- In₄TeSeS₂ in P3m1, neutral sulfur-on-tellurium antisite (site 1 of 2), supercell size: 48 atoms: PBE+D3(BJ) average outward displacement of the defect's nearest neighbors -0.113 Å, largest displacement of a host atom 0.114 Å
- SnSi₄C₃Ge₂ in P3m1, neutral missing silicon atom (site 3 of 4), supercell size: 30 atoms: r2SCAN average outward displacement of the defect's nearest neighbors 0.612 Å, largest displacement of a host atom 0.760 Å
- rutile titania in P4₂/mnm, neutral missing oxygen atom, supercell size: 24 atoms: PBEsol average outward displacement of the defect's nearest neighbors 0.324 Å, largest displacement of a host atom 0.385 Å
- SnGe₆Si in P3m1, neutral missing germanium atom (site 2 of 6), supercell size: 32 atoms: PBEsol average outward displacement of the defect's nearest neighbors -0.274 Å, largest displacement of a host atom 0.363 Å
- Cs₂MnNiI₆ in P3̄m1, neutral missing iodine atom, supercell size: 30 atoms: PBE average outward displacement of the defect's nearest neighbors 0.374 Å, largest displacement of a host atom 0.503 Å
- PbSnSSe in R3m, neutral tin-on-sulfur antisite, supercell size: 28 atoms: PBEsol average outward displacement of the defect's nearest neighbors 0.072 Å, largest displacement of a host atom 0.097 Å
- Sc₂AlGaN₄ in P4/mmm, neutral aluminum-on-gallium antisite, supercell size: 32 atoms: PBE average outward displacement of the defect's nearest neighbors -0.059 Å, largest displacement of a host atom 0.067 Å
- Hf₄AlN₃ in P6₃/mmc, neutral missing aluminum atom, supercell size: 48 atoms: PBE average outward displacement of the defect's nearest neighbors -0.012 Å, largest displacement of a host atom 0.056 Å
- WMoSe₂S₂ in P6̄m2, neutral sulfur-on-tungsten antisite, supercell size: 24 atoms: rev-vdW-DF2 average outward displacement of the defect's nearest neighbors 0.042 Å, largest displacement of a host atom 0.072 Å
- SbAs4 in C2/m, neutral Sb vacancy, 30-atom cell: PBE average outward displacement of the defect's nearest neighbors -0.134 Å, largest displacement of a host atom 0.377 Å
- SnSi₅C₆ in P3m1, neutral carbon-on-silicon antisite (site 4 of 5), supercell size: 48 atoms: PBEsol average outward displacement of the defect's nearest neighbors -0.192 Å, largest displacement of a host atom 0.251 Å
- SnPt₂S₃Se₃ in P3m1, neutral missing platinum atom (next to 6 S), supercell size: 36 atoms: r²SCAN+D3(BJ) average outward displacement of the defect's nearest neighbors 0.134 Å, largest displacement of a host atom 0.466 Å
- CdHgTe₂ in P3m1, neutral missing tellurium atom (next to 1 Cd and 3 Hg), supercell size: 36 atoms: PBEsol average outward displacement of the defect's nearest neighbors -0.396 Å, largest displacement of a host atom 0.850 Å
- TiNiSi₂ in P4/mmm, neutral missing nickel atom, supercell size: 32 atoms: PBEsol average outward displacement of the defect's nearest neighbors -0.005 Å, largest displacement of a host atom 0.278 Å
- Sc₂In₂AlN₅ in C2/m, neutral missing indium atom, supercell size: 30 atoms: r2SCAN average outward displacement of the defect's nearest neighbors 0.103 Å, largest displacement of a host atom 0.180 Å
- TaWMoS₆ in Cm, neutral missing sulfur atom (site 4 of 6), supercell size: 27 atoms: rev-vdW-DF2 average outward displacement of the defect's nearest neighbors -0.014 Å, largest displacement of a host atom 0.079 Å